Computed values

Y-Co compound YCo$_{5}$ in Imma, transition: Curie
functional: PBE force theorem
Curie–Weiss temperature from the magnetic force theorem: 1277 K
force-theorem magnon bandwidth: 628 meV
magnon stiffness calculated with the force theorem: 640 meV Å²

zirconium iron antimonide ZrFeSb in Pnma, transition: Néel
functional: PBE force theorem
Curie–Weiss temperature from the magnetic force theorem: 5.0 K
force-theorem magnon bandwidth: 184 meV
spin-wave velocity (magnetic force theorem): 45.0 km/s